First-principles data

monoclinic hafnium dioxide, complex formed by a hydrogen interstitial defect and hafnium-site titanium (H(i)–Ti(Hf)), net spin 1 μB at charge -2 and 2 μB at charge -3 by HISS (remark: the pair isn't bound at some charges; the host also self-traps holes; such values missed their lab check) => vertical emission energy for radiative capture of a hole by the defect in charge state -3 4.95 eV
short-circuited V(001)/PbZr0.5Ti0.5O3(001)/V(001) capacitor with a tetragonal P4mm film, 16 cation planes thick, ending in (Zr,Ti)O2 below and PbO above, ordered alloy, bcc V strained to fit the film, single domain, polarized away from the top interface, planes counted from the interface that the polarization points away from by r2SCAN+rVV10 (remark: not checked against measurements; the electrode is strained by up to 5.3%; an interface reacted) => LDOS at EF (cation plane 1) 0.42 per eV per cation, LDOS at EF (cation plane 2) 0.029 per eV per cation, LDOS at EF (cation plane 3) 0.0067 per eV per cation, LDOS at EF (cation plane 4) 0.0019 per eV per cation, LDOS at EF (cation plane 5) 0.00016 per eV per cation, LDOS at EF (cation plane 6) 5.3e-05 per eV per cation
Co [P63/mmc], cleavage through a sheet of Pt on Co sites in the (0001) plane, 4.78 Pt per nm² or 1 per 4 primitive cells of the plane, neutral cell, cut between atomic planes 1.98 Å apart by GGA-PBEsol => traction at a rigid opening displacement of 2.2 Å 5.20 GPa
near-interface V_O for SiO2 on polar 4H-SiC faces, model 3, 5.2 Å into the amorphous SiO2 from interface 2, the C face, (000-1), of 4H-SiC against SiO2, at a site bonded to 2 Si by HISS (remark: one site in one model; shallow levels aren't counted) => q(EF = E_VBM), 4H-SiC 2 e, most stable charge state when EF lies at the CBM of 4H-SiC 0.00 e
gallium antimonide [No. 216], under a constant hydrostatic tension of 2 GPa, in tension along [111], other stresses relaxed, stress and strain counted from the hydrostatic state by r²SCAN => transverse strain perpendicular to the loading direction and to [1-10] at 13.8% tensile strain -0.9 %, transverse strain perpendicular to the loading direction and to [1-10] at 15% tensile strain -0.9 %, transverse strain perpendicular to the loading direction and to [1-10] at 15.6% tensile strain -0.9 %, transverse strain perpendicular to the loading direction and to [1-10] at 16.2% tensile strain -0.9 %, transverse strain perpendicular to the loading direction and to [1-10] at 17.5% tensile strain -0.8 %
amorphous InGaZnO4 surface at a coverage of 6.9 OH per nm², C atom (in C12H29N3Ta; bonded to 2 H, N and C; one of 4 alike) of the adsorbed product of the step O-H* + Ta(NtBu)(NEt2)3 → O-Ta(NtBu)(NEt2)2* + HNEt2, coverage 0.86 per nm² by HSE06 ΔSCF on r2SCAN+rVV10 geometries (remark: not checked against measurements; one small patch, and a learned potential made the glass; the surface is metastable, as it has a lower form; the product may have lower forms) => core-level C 1s binding-energy shift (relative to C bonded to 2 H, N and C in gaseous Ta(NtBu)(NEt2)3, a mean over 6 such atoms) -0.53 eV
amorphous InGaZnO_x (In/Ga/Zn molar ratio 10/1/1), O atom (neighbours Zn at 1.90 Å (which has 5 O), In at 2.13 Å (5 O), In at 2.14 Å (6 O)), defect-free, quenched sample 5, 1 eV broadening, energy scale calibrated to ZnO's measured peak by LAK with a full core hole on r2SCAN geometries (remark: not checked against measurements; a learned potential made the glass) => cross section at the 1st of 5 maxima in the O K-edge NEXAFS spectrum 0.71 Mb, O K-edge absorption cross section at the 2nd of 5 peaks 0.76 Mb, σ_abs at the 3rd of 5 O K-edge peaks 0.66 Mb, O K-edge XAS intensity at the top of peak 4 of 5 (as a cross section) 0.42 Mb, O K-edge XAS intensity at the top of peak 5 of 5 (as a cross section) 0.42 Mb
SiH4 on tetragonal MoSi2(112), Si-terminated, precovered with C6H6 (1.8 nm⁻²), 1.65 nm² cell by rev-vdW-DF2 (remark: this method missed its lab check on clean surfaces; the clean surface's cell may differ in width) => ΔE_ads relative to the clean surface (positive = weaker adsorption) -0.08 eV
zinc(II) oxide, zinc-site molybdenum (MoZn), charge +2, 2 unpaired electrons by r²SCAN (remark: its structure depends on the supercell's size) => off-center displacement of Mo 0.32 angstrom
V_SiH_2 complex near the SiO2/Si(001) interface (model 2), 2.7 Å into the Si from interface 1 by r²SCAN (remark: one site in one model; includes a wider rearrangement of the stack; not checked against measurements) => energy change on passivation, with atoms exchanged with H2 molecules and the Fermi level at the centre of the silicon band gap (negative if energy is released) -1.45 eV
ZnS:Cd (8.33 cat%), layered hexagonal structure with the layers fixed flat, stress-free, one quasi-random Zn44Cd4S48 cell by GGA-PBEsol (remark: the same calculation in HSE06 missed its lab check) => computed band gap (counting any defect levels) 1.2 eV
the aqueous cleavage of the Si-Si bond of Si(OH)3-SiH2BH3⁻ (a cluster model of boron-doped silicon) by OH⁻, 3 further explicit waters, etchant at 1 mol/L, associative path by ωB97M-V/SMD//B3LYP-D4 (remark: this method missed its lab check; continuum solvation is poor at so high a charge) => Δ‡G at 25 °C (greatest increase from the reactants or any preceding local minimum) 80.4 kJ mol⁻¹, base-10 logarithm of the per-bond Eyring rate in s⁻¹ at 25 °C and an etchant concentration of 1 mol L⁻¹ -1.3, log k2 (Eyring, per bond, k2 in M⁻¹ s⁻¹, 25 °C, infinite dilution) -0.8
[WO2(H2SiO4)(H3SiO4)(OH)(H2O)]²⁻(aq), distorted octahedral, singlet, ligand bound by 2 O, protonated at O ×5; ligand, in any protonation state: silicate by B3LYP-D4/C-PCM with no outer waters => internuclear distance between the most positively charged H and the O bonded to it 0.969 angstrom, zero-point vibrational energy (ZPVE) 338.0 kJ mol⁻¹, coordination number of the W center 6
amorphous indium-zinc oxide (1:3 In:Zn), Zn atom (bonded to 3 O; to 4 O without the defect; 3.16 Å from the defect) at an O vacancy holding two H (charge 0; as two H on metals; the missing O was bonded to 4 Zn; nearest metals Zn at 1.7 Å, Zn at 2.0 Å, Zn at 2.5 Å, Zn at 3.1 Å and Zn at 3.4 Å) by r²SCAN (remark: such values missed their lab check; a learned potential made the glass; includes a lasting rearrangement of the glass) => ⁶⁷Zn quadrupole coupling C_Q (eQV_zz/h) 52.7 MHz, electric field gradient asymmetry parameter 0.22
amorphous indium-gallium oxide (2:1 In:Ga), In atom (bonded to 5 O; 3.74 Å from the defect) at an O vacancy holding one H (charge +1; as H on metal; the missing O was bonded to 2 In and 2 Ga; nearest metals Ga at 1.8 Å, In at 2.2 Å, Ga at 2.3 Å, In at 2.4 Å and Ga at 3.4 Å) by LAK on r2SCAN geometries (remark: such values missed their lab check, which had only other elements; a learned potential made the glass; the structure isn't a minimum in HSE06) => quadrupole coupling constant C_Q of ¹¹⁵In 139 MHz
elementary step N2H4* ⟶ NH2NH* + H* on an Ir(211) surface precovered with hexafluoroacetylacetonate at 1.6 nm⁻², 1.82 nm² cell, hfac: hexafluoroacetylacetonate by RPBE//rev-vdW-DF2 (remark: any barrier to entering the layer is left out) => transition-state level on the energy profile, with the gas-phase reactant as zero -0.90 eV